Calculated properties

Within DFT (PBE), the (100) surface of CoNiB2 in P21/m (3.7 Å film) is found to have a N(E) within ~0.2 eV of EF of 0.874 states/eV per atom.